Computed values

With DFT-r2SCAN, we obtain for Lu2CuAu (Fm-3m) (on the lattice of Y2CuAu) (remark: without LO-TO splitting) a highest phonon wavenumber at q = 0 (without LO–TO splitting) of 107 1/cm.